DFT results

formula	space group	system	theory	remark	result	measured
Ca2SmIr	Cmcm	-	r²SCAN+SOC	-	net moment 1.49 μB per atom	-
1T-TaS₂	#164	-	LDA+SOC	-	energy of formation -1.21 eV per atom	TaS2 (phase not stated): formation enthalpy = -84.6 kcal/mol (298 K)
CB₄Cl₆O	#160	at p = 0.5 GPa	GW (G0W0@HSE06)	-	theoretical band gap 7.28 eV	-
Sc₄La₄Ge₄CN	#65	[100] axis strained by +2.4%, remaining dimensions unchanged	PBEsol	-	theoretical band gap 0.00 eV	-
Al3In3P2As3Sb	Pmm2	-	HSE06	-	theoretical band gap 1.29 eV	-
CoCu3Al3	R3m	-	EAM (force field)	doubtful: it relaxed to a cell whose proportions differ from the given one's by over 8%; without LO-TO splitting	top optical phonon 290 cm⁻¹	-
Ga₂Mn₂Si	#164	-1% biaxial strain parallel to (0001)	LDA	-	energy relative to the unstrained cell 3.679 meV/atom; mean in-plane stress, positive in tension -3.953 GPa	-
AgAlSiTe2Se2	P1	-	HSE06	-	energy of formation -0.47 eV per atom	-